First-principles data

[r2SCAN+rVV10] GeSb2Se5 (P2/m, no. 10): volume = 28.4 Å3/atom